Calculated properties

ordered In0.25Ga0.75P (#38), Te dopant on a P site (next to 4 Ga), 1 of 16 replaced / PBEsol / substitution energy 1.03 eV
Pt8Hf (#139) / HSE06 / calculated band gap 0.00 eV
RuTa3 (#223), neutral Ta vacancy, calculated in a cell of 32 atoms / r²SCAN / density of states within about 0.4 eV of the Fermi level 0.678 states/eV per atom
(001)-oriented SnNb surface (#63), 17.7 Å thick layer / optB88-vdW / density of states within about 0.2 eV of the Fermi level 0.583 states/eV per atom
(010)-oriented Ta2BaO6 surface (#12), 7.8 Å thick layer / HSE06 / calculated band gap 5.29 eV [experiment: bulk Ta2BaO6 (orthorhombic): band gap = 4.1 eV]
(110)-oriented RhMgSb surface (#216), 10.9 Å thick layer / PBEsol / surface energy 1.10 J/m²
InBr (#63), neutral In vacancy, 24-atom cell, Br-rich growth conditions / PET-OMat-S (machine-learned potential) / formation energy -0.96 eV
MoCuO4-III (#2), Re dopant on a Cu site, 1 of 4 replaced / r2SCAN+rVV10 (remark: not the ground state; doubtful: the run may have ended in a false, metastable or unconverged electronic or spin state) / calculated widest gap near the Fermi level 0.363 eV / calculated gap between filled and empty levels 0.000 eV
La2Ir3AgGa4 (P-4m2), neutral Ga vacancy (site 2 of 3), 30-atom cell, from the pure elements / SevenNet-l3i5 (machine-learned potential) / formation energy 1.84 eV
Cd4Mg2S3Se3 (#156), neutral interstitial O, calculated in a cell of 36 atoms / LDA / calculated widest gap near the Fermi level 0.845 eV / calculated gap between filled and empty levels 0.845 eV
(100)-oriented AlPdRhZr surface (#119), 8.3 Å thick layer / optB86b-vdW (remark: doubtful: it includes the strain energy of another functional's geometry) / surface energy 1.95 J/m²
GaMn8Zr3 (#156), neutral Zr vacancy (next to 1 Ga, 12 Mn and 3 Zr), calculated in a cell of 36 atoms / r²SCAN (remark: doubtful: the cells may be in different spin or electronic states, so their differences needn't come from the stated change) / net spin moment of the cell 2.277 μB / largest spin moment on one atom 2.457 μB
(010)-oriented Mg3S2Se surface (#71), 7.9 Å thick layer / r²SCAN / electron affinity 2.61 eV
Sc5SbP3Se (#8) / r²SCAN / mean distance from Sb to its 6 nearest neighbours 2.822 Å / mean distance from P to its 6 nearest neighbours 2.697 Å
CoTeI (P21/m) / r2SCAN+rVV10 / formation energy -0.29 eV per atom
Sc8C4N (R-3m), P substituting for N, 1 in 4 / BLYP (remark: doubtful: the average over energy may be far from the value at the Fermi level itself, and can even change the other way) / density of states within about 0.4 eV of the Fermi level 0.591 states/eV per atom